Computed values

Compound	Symmetry	System	Method	Remark	Result
LaTeI	P4/nmm	-	r2SCAN meta-GGA	-	lowest q = 0 optical phonon frequency ν_opt (minus sign if imaginary) 44.01 cm-1
HfRuIrAl	F-43m	uniaxial strain ε = -1% along [111]	HSEsol	-	computed VBM–CBM gap 0.53 eV
Pb3Sn3S4Se2	P3m1	uniaxial strain ε = +2% along [0001]	LAK	doubtful: it relaxed to a cell whose proportions differ from the given one's by over 8%	computed min. direct gap 1.071 eV
Ti2GaN	R3m	-	MVS	-	electronic DOS in a window of about ±0.2 eV centered on the Fermi energy 0.429 states/eV per atom; average Fermi velocity 3.731 10⁵ m/s
PdCu2Sn2	P-6m2	-	PET-OMat-S (machine-learned potential)	without LO-TO splitting	ω_max(Γ) 213 cm-1
VRu2Mg	Fm-3m	P = 10 GPa	MS2	-	electronic DOS in a window of about ±0.2 eV centered on the Fermi energy 0.796 states/eV per atom; average Fermi velocity 3.748 10⁵ m/s
CoAgNi4Ga2	I4/mmm	-	SCAN+rVV10	-	electronic DOS in a window of about ±0.4 eV centered on the Fermi energy 0.529 states/eV per atom; electron spin polarization in an energy window around EF -27.92 %; max. atomic spin moment ms 1.901 Bohr magnetons
Li2TlAsO4	I-42m	-	r²SCAN+rVV10	-	computed VBM–CBM gap 3.26 eV
KAgO2	C2/c	-	DFT-LDA	-	volume 18.4 Å3/atom
NaLiHg2I6	Cm	-	r²SCAN0	-	computed min. direct gap 3.250 eV
Ta3W5	I-4m2	-	DFT-LDA	-	electronic DOS in a window of about ±0.2 eV centered on the Fermi energy 0.428 states/eV per atom
B19 VPt	-	-	r2SCAN meta-GGA	-	ΔHf -0.60 eV per atom